an O vacancy with added H near the interface of amorphous SiO2 on amorphous InGaZnO4, 0.3 Å into the amorphous SiO2 from interface 1 / r2SCAN (remark: one site in one model; the passivant doesn't stay bonded at the defect; its depth differs with its charge; this method missed its lab check) / equilibrium O-H bond length, charge state +3 0.984 Å / O-H stretch harmonic vibrational frequency in the +3 charge state 3373 cm-1 / fundamental O-H stretch frequency (anharmonic), charge state +3 3100 cm-1 / harmonic O–D stretching frequency, charge state +3 2456 cm-1 / anharmonic stretch wavenumber of the O-D bond, charge +3 2312 cm-1